Calculated properties

crystal; symmetry; system; method; remark; result
amorphous hydrogenated silicon-rich nitride (SiN:H) with 13 atomic percent hydrogen (simulation cell Si52N56H16); -; reaction Si-N + HCl → Si-Cl + H-N of one molecule with one Si-N bond, at one 1.76 Å bond picked for a low product, with the attacked Si bonded to 1 H, 2 N and 1 Si, and the leaving N to 3 Si at angles of 119° and 125° to the bond; PBE0-D3(BJ) on r2SCAN+rVV10 geometries; the glass is a bond-switching model; "theoretical zone-centre energy gap of the cell prior to the molecule's arrival 4.08 eV; theoretical cell bandgap at the Γ point with the molecule adjacent, prior to reaction 4.09 eV; theoretical supercell band gap at Γ in the product state 4.18 eV"
MgO; Fm-3m; Ga on Mg's site next to a vacancy of Mg, charge +2, spin 3/2, about C2v symmetry, nucleus: Ga with 6 O at 1.97 to 2.10 Å, part of the defect, 3.58 Å from the atom with the most spin; DFT-HSE06; the isotropic part lacks core polarization; "gallium-69 contact hyperfine constant -1.79 MHz; ⁶⁹Ga anisotropic hyperfine parameter b (A∥ = a + 2b) 0.18 MHz"
decomposition of surface-bound CHCHCCH to surface-bound CHCCHC and hydrogen adatom on Ir(100); -; -; harmonic transition-state theory on optB88-vdW//rev-vdW-DF2; the same calculation in rev-vdW-DF2 missed its lab check on barriers; "log10 of the forward rate coefficient in s⁻¹ at 200 °C 4.7; log10 of the forward rate coefficient in s⁻¹ at 300 °C 6.2; log10 of the forward rate coefficient in s⁻¹ at 400 °C 7.3; log₁₀(k_−1/s⁻¹), reverse step, per site with θ = 1 for each reacting adsorbate, T = 300 °C 7.1"
gaseous Li(O2CH); -; name: (formato)lithium; G0W0@ωB97X-D3(BJ)//ωB97X-D3(BJ); not checked against measurements; BE of occupied level 8 (levels counted from the highest, degeneracies grouped) 32.5 eV